DFT results

When HfV₂WO₁₀ [No. 75] (P = 10 GPa) is calculated with MS-PBEl (remark: doubtful), the electron effective mass is 1.44 m_e. When Na₂ZnSnS₄ [No. 121] is calculated with AK13, the energy at which optical absorption first reaches 10 per micrometre is 4.033 eV, the R(589 nm) is 11.87 %, the 589 nm refractive index is 2.051, the imaginary part of the refractive index at 589 nm is 0.000, the 193 nm refractive index is 2.094 and the imaginary part of the refractive index at 193 nm is 1.207. We ran SevenNet-0 (machine-learned potential) on La₆Co₂Pt [No. 162] (remark: doubtful: it relaxed to a cell whose proportions differ from the given one's by over 8%) and found that its enthalpy of formation is -0.29 eV/atom. We ran PBEsol on MgPt₂ [No. 227] and found that its density of states within about 0.2 eV of the Fermi energy is 0.706 states/eV per atom.